[r2SCAN] monoclinic IrMg2O4 (No. 10): net spin moment = 0.14 μB per atom
[HSE06] LiLa2RuO6 (P21/c): net spin moment = 0.30 μB per atom